Computed values

At the DFT (r2SCAN) level, germanium on the zirconium site in monoclinic ZrO2 shows a QTAIM charge of the Ge atom with the defect in the +2 charge state of 2.53 e, a QTAIM charge of the Ge atom with the defect in the 0 charge state of 2.49 e and a QTAIM charge of the Ge atom with the defect in the -2 charge state of 1.43 e.
At the DFT (r2SCAN) level, germanium on the copper site in Cu2O [Pn-3m, #224] shows a QTAIM charge of the Ge atom with the defect in the +1 charge state of 0.90 e and a QTAIM charge of the Ge atom with the defect in the -1 charge state of 0.94 e.